First-principles data

PET-MAD-S 1.6 (machine-learned potential) predicts that LaAu4In2 (I4/mmm) has a ΔE$_{f}$ of -0.53 eV/atom.

SCAN gives AgAlHfSe$_{4}$ (I$\bar{4}$, tetragonal) (remark: doubtful: it includes the strain energy of another functional's geometry) a ΔE$_{f}$ of -0.89 eV/atom.

vdW-DF3-opt1 predicts that AgScTe2 (I-42d) has a ΔE$_{f}$ of -0.59 eV/atom.

r²SCAN predicts that GaB$_{2}$As$_{2}$Sb (Imm2, orthorhombic) has a ΔE$_{f}$ of 0.09 eV/atom.

optB88-vdW predicts that Cu2In3Bi2 (C2/m) (remark: doubtful: it includes the strain energy of another functional's geometry) has a ΔE$_{f}$ of 0.15 eV/atom.

r2SCAN-L predicts that In5Ga3Se7S (P3m1) (remark: doubtful: it includes the strain energy of another functional's geometry) has a ΔE$_{f}$ of -0.62 eV/atom.

LDA gives KYNiCl$_{6}$ (P312, trigonal) (remark: doubtful: it includes the strain energy of another functional's geometry) a ΔE$_{f}$ of -1.82 eV/atom.

RPA@r2SCAN predicts that TaVIr$_{6}$ (P$\bar{6}$m2, hexagonal) has a ΔE$_{f}$ of -0.63 eV/atom.

MACE-MPA-0 (machine-learned potential) gives Zr$_{5}$Ge (P$\bar{6}$2m, hexagonal) a ΔE$_{f}$ of -0.17 eV/atom.

HSE gives BaSrYTaO$_{6}$ (I$\bar{4}$, tetragonal) a ΔE$_{f}$ of -3.32 eV/atom.

GGA-PBEsol gives ordered PbZn$_{0.5}$Hg$_{0.5}$Te$_{2}$ (P2/m, monoclinic) a ΔE$_{f}$ of -0.20 eV/atom.

r²SCAN predicts that TiVO$_{4}$ (I$\bar{4}$m2, tetragonal) has a ΔE$_{f}$ of -2.97 eV/atom.

HSE gives CBr$_{2}$O$_{4}$ (Pna2$_{1}$, orthorhombic) (remark: doubtful: it includes the strain energy of another functional's geometry) a ΔE$_{f}$ of -0.24 eV/atom.

SOGGA predicts that ordered ZrSe$_{0.5}$S$_{0.5}$ (P$\bar{3}$m1, trigonal) (remark: doubtful: it includes the strain energy of another functional's geometry) has a ΔE$_{f}$ of -1.57 eV/atom.

BLYP gives Hf$_{8}$Ru$_{3}$Pd (P4/mmm, tetragonal) (remark: doubtful: it includes the strain energy of another functional's geometry) a ΔE$_{f}$ of -0.49 eV/atom.

r2SCAN+D3(BJ) predicts that AsS2 (R-3m) has a ΔE$_{f}$ of -0.05 eV/atom.